DFT results

When C36H26Cl2N2O8 (P-1) is calculated with r2SCAN+rVV10 shifted to the HSE06 gap, the calculated onset above band gap is 0.14 eV, the onset of direct absorption at 10 per μm is 2.96 eV, the direct absorption at 589 nm is 0.00 per μm and the efficiency of an ideal solar cell 0.5 μm thick by direct absorption is 5.7 %.
When Hf2ZrTiN (P4/mmm) is calculated with r²SCAN, the quadrupole coupling size (Zr) is 13.3 MHz, the highest NQR line (Zr) is 3.98 MHz, the field gradient Vzz (Ti) is -7.39 ×10²¹ V/m², the field gradient's asymmetry (Ti) is 0.00, the quadrupole coupling size (Ti) is 44.1 MHz and the highest NQR line (Ti) is 9.45 MHz.